Simulation summary

We ran transition-state theory on PBE0-D3(BJ) on r²SCAN+rVV10 geometries on one H2 molecule in amorphous organosilicate dielectric (SiCOH) averaging 0.67 methyl groups per silicon atom (simulated as Si27C18O45H54) (remark: not checked against measurements; the glass is a bond-switching model; uncertain by an order of magnitude or more; a real film may be far more permeable; in some cells the top is approximate, as no saddle converged) and found that its dilute-gas permeability at 25 °C (log10 of the value in mol/(m s Pa), median of 5 cells) is -14.0, its dilute-gas permeability at 200 °C (log10 of the value in mol/(m s Pa), median of 5 cells) is -13.4 and its dilute-gas permeability at 400 °C (log10 of the value in mol/(m s Pa), median of 5 cells) is -13.1.
We ran transition-state theory on r²SCAN+rVV10 on one Kr atom in vitreous Si4O5N2 (in the ring of 7 Si, 3 N and 4 O forming one cell's limiting constriction, whose centre lies 2.1 Å from the nearest atom of the undistorted network, shortest contact 2.56 Å for Kr···O) (remark: not checked against measurements; a learned potential made the glass; uncertain by an order of magnitude or more; a real film may be far more permeable) and found that its log10 of that cell's dilute-gas permeability in mol/(m s Pa) at 25 °C is -74.0, its log10 of that cell's dilute-gas permeability in mol/(m s Pa) at 200 °C is -52.1, its log10 of that cell's dilute-gas permeability in mol/(m s Pa) at 400 °C is -40.9 and its log10 of that cell's dilute-gas permeability in mol/(m s Pa) at 900 °C is -29.6.
We ran transition-state theory on r²SCAN+rVV10 on one CO molecule in OSG (SiCOH) with one methyl group per three Si atoms (modeled as Si30C10O55H30) (remark: not checked against measurements; the glass is a bond-switching model; uncertain by an order of magnitude or more; a real film may be far more permeable; in some cells the gas only turns or shifts at the saddle, or the top is approximate, as no saddle converged, or a lower path may be missing) and found that its dilute-gas permeability at 25 °C (log10 of the value in mol/(m s Pa), median of 5 cells) is -21.9, its dilute-gas permeability at 200 °C (log10 of the value in mol/(m s Pa), median of 5 cells) is -19.3 and its dilute-gas permeability at 400 °C (log10 of the value in mol/(m s Pa), median of 5 cells) is -17.9.
We ran transition-state theory on r²SCAN+rVV10 on one N2 molecule in amorphous Al2O3 (at one cell's bottleneck, in a ring of 5 Al and 5 O atoms, centred 1.66 Å from the nearest atom of the undisturbed glass, closest contact N to Al 2.02 Å) (remark: not checked against measurements; a learned potential made the glass; bonds of the glass change; for the intact gas, which may also react with the glass; the gas is partly an ion, which semilocal DFT favours; a lower path may be missing; uncertain by an order of magnitude or more; a real film may be far more permeable) and found that its log10 of that cell's dilute-gas permeability in mol/(m s Pa) at 25 °C is -102.5, its log10 of that cell's dilute-gas permeability in mol/(m s Pa) at 200 °C is -70.6 and its log10 of that cell's dilute-gas permeability in mol/(m s Pa) at 400 °C is -54.4.
When one N2 molecule in organosilicate glass (SiCOH) with one methyl group to each Si (modelled as Si22C22O33H66) (at one cell's bottleneck, centred 1.54 Å from the nearest atom of the undisturbed glass, closest contact N to H 2.46 Å) is calculated with transition-state theory on r²SCAN+rVV10 (remark: not checked against measurements; the glass is a bond-switching model; the gas only turns or shifts at the saddle; the top is approximate, as no saddle converged; uncertain by an order of magnitude or more; a real film may be far more permeable), the log10 of that cell's dilute-gas permeability in mol/(m s Pa) at 25 °C is -22.3, the log10 of that cell's dilute-gas permeability in mol/(m s Pa) at 200 °C is -19.3 and the log10 of that cell's dilute-gas permeability in mol/(m s Pa) at 400 °C is -17.8.
When one triplet O2 molecule in reduced-density amorphous SiO2 (in the limiting constriction of one cell, whose centre lies 3.41 Å from the nearest atom of the undistorted network, shortest contact 3.04 Å for O···O) is calculated with transition-state theory on r²SCAN+rVV10 (remark: not checked against measurements; the glass is a bond-switching model; the search can miss sites where the gas takes an electron or reacts; the top is approximate, as no saddle converged; uncertain by an order of magnitude or more; a real film may be far more permeable), the log10 of that cell's dilute-gas permeability in mol/(m s Pa) at 25 °C is -10.6, the log10 of that cell's dilute-gas permeability in mol/(m s Pa) at 200 °C is -11.3, the log10 of that cell's dilute-gas permeability in mol/(m s Pa) at 400 °C is -11.6 and the log10 of that cell's dilute-gas permeability in mol/(m s Pa) at 900 °C is -11.7.
When one CO molecule in Si40O40N18C10H14 model of amorphous SiOCN with 11 at.% hydrogen (at one cell's bottleneck, in a ring of 9 Si, 2 C, 4 N and 3 O atoms, centred 1.94 Å from the nearest atom of the undisturbed glass, closest contact C to H 2.32 Å) is calculated with transition-state theory on r²SCAN+rVV10 (remark: not checked against measurements; the glass is a bond-switching model; for the intact gas, which may also react with the glass; uncertain by an order of magnitude or more; a real film may be far more permeable), the log10 of that cell's dilute-gas permeability in mol/(m s Pa) at 25 °C is -32.8, the log10 of that cell's dilute-gas permeability in mol/(m s Pa) at 200 °C is -26.4 and the log10 of that cell's dilute-gas permeability in mol/(m s Pa) at 400 °C is -23.1.
When one CO2 molecule in Si32C16O48H32 model of organosilicate glass (SiCOH) in which one bridge in four is CH2 (permeation bottleneck of one glass cell, within a ring comprising 7 silicon and 7 oxygen atoms, nearest atom of the undisturbed matrix 2.45 Å from the centre, shortest contact 2.58 Å, O to H) is calculated with transition-state theory on r²SCAN+rVV10 (remark: not checked against measurements; the glass is a bond-switching model; uncertain by an order of magnitude or more; a real film may be far more permeable), the log10 of that cell's dilute-gas permeability in mol/(m s Pa) at 200 °C is -17.0 and the log10 of that cell's dilute-gas permeability in mol/(m s Pa) at 400 °C is -16.6.
We ran transition-state theory on r²SCAN+rVV10 on one H2O molecule in BPSG (Si28B6P4O75 model, Si:B:P = 14:3:2) (remark: not checked against measurements; the glass is a bond-switching model; uncertain by an order of magnitude or more; a real film may be far more permeable; in some cells a lower path may be missing) and found that its dilute-gas permeability at 200 °C (log10 of the value in mol/(m s Pa), median of 5 cells) is -16.5, its dilute-gas permeability at 400 °C (log10 of the value in mol/(m s Pa), median of 5 cells) is -16.2 and its dilute-gas permeability at 900 °C (log10 of the value in mol/(m s Pa), median of 5 cells) is -15.8.
We ran transition-state theory on r²SCAN+rVV10 on one HF molecule in amorphous SiO2 with one OH group to six Si (modelled as Si36O75H6) (at one cell's bottleneck, in a ring of 9 Si and 9 O atoms, centred 2.63 Å from the nearest atom of the undisturbed glass, closest contact H to O 1.72 Å) (remark: not checked against measurements; the glass is a bond-switching model; may hold only below about 10^1 Pa; a lower path may be missing; uncertain by an order of magnitude or more; a real film may be far more permeable) and found that its log10 of that cell's dilute-gas permeability in mol/(m s Pa) at 25 °C is -10.6.
We ran transition-state theory on r²SCAN+rVV10 on one CO molecule in amorphous silicon oxycarbide with 9% C and no H (modelled as Si42C10O64) (at one cell's bottleneck, in a ring of 6 Si, 1 C and 5 O atoms, centred 1.78 Å from the nearest atom of the undisturbed glass, closest contact C to O 2.30 Å) (remark: not checked against measurements; the glass is a bond-switching model; for the intact gas, which may also react with the glass; uncertain by an order of magnitude or more; a real film may be far more permeable) and found that its log10 of that cell's dilute-gas permeability in mol/(m s Pa) at 25 °C is -59.4, its log10 of that cell's dilute-gas permeability in mol/(m s Pa) at 200 °C is -43.4, its log10 of that cell's dilute-gas permeability in mol/(m s Pa) at 400 °C is -35.3 and its log10 of that cell's dilute-gas permeability in mol/(m s Pa) at 900 °C is -26.9.
When one CO molecule in amorphous SiBCN with 8% H (modelled as Si28B24N54C8H10) is calculated with transition-state theory on PBE0-D3(BJ) on r²SCAN+rVV10 geometries (remark: not checked against measurements; the glass is a bond-switching model; for the intact gas, which may also react with the glass; may be too low, as a cell with no path isn't counted; uncertain by an order of magnitude or more; a real film may be far more permeable), the dilute-gas permeability at 200 °C (log10 of the value in mol/(m s Pa), median of 4 cells) is -25.6 and the dilute-gas permeability at 400 °C (log10 of the value in mol/(m s Pa), median of 4 cells) is -22.6.
We ran transition-state theory on r²SCAN+rVV10 on one CH4 molecule in hydrogenated amorphous silicon nitride (SiN:H) with 20% H (modelled as Si44N62H26) (at one cell's bottleneck, in a ring of 9 Si and 9 N atoms, centred 1.72 Å from the nearest atom of the undisturbed glass, closest contact H to H 1.74 Å) (remark: not checked against measurements; the glass is a bond-switching model; uncertain by an order of magnitude or more; a real film may be far more permeable) and found that its log10 of that cell's dilute-gas permeability in mol/(m s Pa) at 25 °C is -46.8, its log10 of that cell's dilute-gas permeability in mol/(m s Pa) at 200 °C is -35.3 and its log10 of that cell's dilute-gas permeability in mol/(m s Pa) at 400 °C is -29.5.
When one Ne atom in non-crystalline SiCN hydrogenated to 21 at.% H (cell formula Si46N32C26H28) is calculated with transition-state theory on r²SCAN+rVV10 (remark: not checked against measurements; the glass is a bond-switching model; uncertain by an order of magnitude or more; a real film may be far more permeable; in some cells the top is approximate, as no saddle converged), the dilute-gas permeability at 25 °C (log10 of the value in mol/(m s Pa), median of 5 cells) is -31.1, the dilute-gas permeability at 200 °C (log10 of the value in mol/(m s Pa), median of 5 cells) is -24.8 and the dilute-gas permeability at 400 °C (log10 of the value in mol/(m s Pa), median of 5 cells) is -21.5.
When one Ne atom in sp²-bonded amorphous BN (passing through a ring of 7 B and 7 N at one periodic cell's bottleneck, centred 2.01 Å from the nearest atom of the undisturbed structure, closest contact 2.27 Å between Ne of the gas and N of the glass) is calculated with transition-state theory on r²SCAN+rVV10 (remark: not checked against measurements; the glass is a bond-switching model; uncertain by an order of magnitude or more; a real film may be far more permeable), the log10 of that cell's dilute-gas permeability in mol/(m s Pa) at 25 °C is -47.3, the log10 of that cell's dilute-gas permeability in mol/(m s Pa) at 200 °C is -35.1 and the log10 of that cell's dilute-gas permeability in mol/(m s Pa) at 400 °C is -28.8.
When one He atom in phosphosilicate glass with one P to eight Si (modelled as Si32P4O74) is calculated with transition-state theory on r²SCAN+rVV10 (remark: not checked against measurements; the glass is a bond-switching model; uncertain by an order of magnitude or more; a real film may be far more permeable), the dilute-gas permeability at 25 °C (log10 of the value in mol/(m s Pa), median of 5 cells) is -16.9, the dilute-gas permeability at 200 °C (log10 of the value in mol/(m s Pa), median of 5 cells) is -15.5, the dilute-gas permeability at 400 °C (log10 of the value in mol/(m s Pa), median of 5 cells) is -14.8 and the dilute-gas permeability at 900 °C (log10 of the value in mol/(m s Pa), median of 5 cells) is -14.0.
When one He atom in vitreous Zr2Al2O7 (in the ring of 1 Al, 3 Zr and 4 O forming one cell's limiting constriction, whose centre lies 1.63 Å from the nearest atom of the undistorted network, shortest contact 1.90 Å for He···O) is calculated with transition-state theory on r²SCAN+rVV10 (remark: not checked against measurements; a learned potential made the glass; uncertain by an order of magnitude or more; a real film may be far more permeable), the log10 of that cell's dilute-gas permeability in mol/(m s Pa) at 25 °C is -47.3, the log10 of that cell's dilute-gas permeability in mol/(m s Pa) at 200 °C is -34.8 and the log10 of that cell's dilute-gas permeability in mol/(m s Pa) at 400 °C is -28.5.
We ran transition-state theory on PBE0-D3(BJ) on r²SCAN+rVV10 geometries on one H2 molecule in vitreous Si2N2O (remark: not checked against measurements; a learned potential made the glass; uncertain by an order of magnitude or more; a real film may be far more permeable) and found that its dilute-gas permeability at 25 °C (log10 of the value in mol/(m s Pa), median of 5 cells) is -33.5, its dilute-gas permeability at 200 °C (log10 of the value in mol/(m s Pa), median of 5 cells) is -26.1, its dilute-gas permeability at 400 °C (log10 of the value in mol/(m s Pa), median of 5 cells) is -22.4 and its dilute-gas permeability at 900 °C (log10 of the value in mol/(m s Pa), median of 5 cells) is -18.6.
When one triplet O2 molecule in amorphous C96H54 (a-C:H, [H] = 36 at.%) (bottleneck in one amorphous cell, ringed by 26 C atoms, centred 1.43 Å from the closest atom of the unperturbed matrix, shortest contact d(O–H) = 1.70 Å) is calculated with transition-state theory on r²SCAN+rVV10 (remark: not checked against measurements; the glass is a bond-switching model; the search can miss sites where the gas takes an electron or reacts; may hold only below about 10^5 Pa; uncertain by an order of magnitude or more; a real film may be far more permeable), the log10 of that cell's dilute-gas permeability in mol/(m s Pa) at 25 °C is -44.2.
We ran transition-state theory on PBE0-D3(BJ) on r²SCAN+rVV10 geometries on one N2 molecule in hydrogenated amorphous silicon carbonitride (SiCN:H) with 39% H (modelled as Si36N22C28H54) (remark: not checked against measurements; the glass is a bond-switching model; uncertain by an order of magnitude or more; a real film may be far more permeable; in some cells the top is approximate, as no saddle converged, or a lower path may be missing) and found that its dilute-gas permeability at 25 °C (log10 of the value in mol/(m s Pa), median of 5 cells) is -23.5, its dilute-gas permeability at 200 °C (log10 of the value in mol/(m s Pa), median of 5 cells) is -20.3 and its dilute-gas permeability at 400 °C (log10 of the value in mol/(m s Pa), median of 5 cells) is -18.6.
We ran transition-state theory on rev-vdW-DF2 on r²SCAN+rVV10 geometries on one H2O molecule in SiN:H (Si-rich, amorphous, H content 13 at.%, model Si52N56H16) (remark: not checked against measurements; the glass is a bond-switching model; for the intact gas, which may also react with the glass; may be too low, as a cell with no path isn't counted; uncertain by an order of magnitude or more; a real film may be far more permeable) and found that its log10 of the permeability in mol/(m s Pa) (dilute gas, 200 °C, median from one cell) is -61.6 and its log10 of the permeability in mol/(m s Pa) (dilute gas, 400 °C, median from one cell) is -48.2.
When one H2O molecule in vitreous TiO2 (passing through a ring of 5 Ti and 5 O at one periodic cell's bottleneck, centred 1.4 Å from the nearest atom of the undisturbed structure, closest contact 1.41 Å between H of the gas and O of the glass) is calculated with transition-state theory on r²SCAN+rVV10 (remark: not checked against measurements; a learned potential made the glass; bonds of the glass change; may hold only below about 10^1 Pa; for the intact gas, which may also react with the glass; uncertain by an order of magnitude or more; a real film may be far more permeable), the log10 of that cell's dilute-gas permeability in mol/(m s Pa) at 25 °C is -30.3.
We ran transition-state theory on r²SCAN+rVV10 on one H2O molecule in a-Si:H (10% H, H12Si108 cell) (in the limiting constriction of one cell, whose centre lies 0.65 Å from the nearest atom of the undistorted network, shortest contact 1.57 Å for H···H) (remark: not checked against measurements; a learned potential made the glass; may hold only below about 10^4 Pa; for the intact gas, which may also react with the glass; what the saddle joins is unconfirmed; uncertain by an order of magnitude or more; a real film may be far more permeable) and found that its log10 of that cell's dilute-gas permeability in mol/(m s Pa) at 25 °C is -39.3.